First-principles data

According to r²SCAN, HgCr(SeO$_{4}$)$_{2}$ (C2/m) has a distance to the next valence band of its spin of 0.95 eV.
At the r2SCAN+U shifted to the HSE06 gap level, Y$_{2}$Be$_{2}$FeSi$_{2}$O$_{10}$ (P2$_{1}$/c) shows an onset of direct absorption at 1 per μm of 5.54 eV, a calculated onset above band gap of 1.32 eV, an onset of direct absorption at 10 per μm of 6.59 eV, a direct absorption at 589 nm of 0.00 per μm and an efficiency of an ideal solar cell 0.5 μm thick by direct absorption of 0.0 %.
According to r2SCAN+SOC, Sr(IO$_{3}$)$_{2}$·H$_{2}$O (C2/c) has a valence spin splitting of 0.00 meV, a valence spin splitting coefficient α of 0.00 eV Å, a conduction spin splitting of 0.00 meV and a conduction spin splitting coefficient α of 0.00 eV Å.
At the r²SCAN level, Sc$_{6}$Pd$_{2}$S (P2$_{1}$/c) shows a states at the Fermi level per eV per atom of its element (Sc 3d) of 1.09, a states at the Fermi level per eV per atom of its element (Pd 4d) of 0.14 and a states at the Fermi level per eV per atom of its element (S 3p) of 0.040.
At the r²SCAN level, the 193Ir Mössbauer spectrum of Hf2IrPt (Cmcm) shows an isomer shift against Ir metal (Ir) of 2.39 mm/s.
At the r²SCAN level, Nb$_{5}$Mo$_{4}$Zn (P4/mmm) shows a unscreened plasma energy of free electrons of 5.07 eV, a least unscreened plasma energy over polarisations of 3.49 eV, a lowest plasmon of 11.17 eV, a plasmonic quality −ε1/ε2 at 633 nm of 0.16, a sunlight absorbed by an opaque piece of 35 % and a daylight through a 10 nm film of 16 %.
According to r²SCAN, Pd$_{2}$CuAu$_{2}$ (C2/m) has a nearest neighbours (Pd–Cu) of 2.74 Å and a nearest neighbours (Pd–Au) of 2.76 Å.
According to r²SCAN, Ca2Pt3In (R-3m) has an absorption of a small sphere in water (400 to 700 nm) of 24 μm²/μm³ and an absorption of a small sphere in water (700 to 1350 nm) of 4.0 μm²/μm³.
At the r2SCAN+rVV10 level, C$_{6}$H$_{4}$ClIO (P2$_{1}$/c) shows a field gradient Vzz (O) of 14.3 ×10²¹ V/m², a field gradient's asymmetry (O) of 0.80, a quadrupole coupling size (O) of 8.88 MHz, a highest NQR line (O) of 2.43 MHz, a field gradient Vzz (I) of 115 ×10²¹ V/m² and a field gradient's asymmetry (I) of 0.08.
According to r²SCAN, Mg$_{4}$RhPd (P4/mmm) has a reflectance (450 nm) of 50 %, a reflectance (550 nm) of 48 %, a reflectance (633 nm) of 69 % and a reflectance (650 nm) of 71 %.
At the r2SCAN+SOC level, C$_{11}$H$_{12}$F$_{6}$ (P$\bar{1}$) shows a valence spin splitting of 0.00 meV, a valence spin splitting coefficient α of 0.00 eV Å, a conduction spin splitting of 0.00 meV and a conduction spin splitting coefficient α of 0.00 eV Å.
According to r²SCAN, La$_{2}$Mg$_{5}$Zn$_{12}$ (R$\bar{3}$m) has an absorption of a small sphere in water (400 to 700 nm) of 12 μm²/μm³ and an absorption of a small sphere in water (700 to 1350 nm) of 3.2 μm²/μm³.
At the r²SCAN level, Ru$_{4}$Rh$_{2}$Pt$_{3}$ (C2/m) shows a mean Bader charge (Ru) of 0.26 e, a mean Bader charge (Rh) of -0.01 e and a mean Bader charge (Pt) of -0.34 e.
At the r2SCAN+rVV10 level, Er$_{6}$CoTe$_{2}$ (Amm2) shows a plasma frequency of 1.58 eV, a rms Fermi velocity of 1.71 ×10⁵ m/s, a resistivity times mean free path of 36.8 ×10⁻¹⁶ Ω m², a lowest plasma frequency of 1.18 eV, a highest plasma frequency of 2.12 eV and a resistivity times mean free path along best axis of 21.3 ×10⁻¹⁶ Ω m².
According to r²SCAN, Sc$_{3}$Ag (Imma) has a reflectance (450 nm) of 45 %, a reflectance (550 nm) of 48 %, a reflectance (633 nm) of 53 % and a reflectance (650 nm) of 53 %.
At the r²SCAN level, Ca$_{2}$LaPd (Pnma) shows a volume of 32.2 Å³ per atom.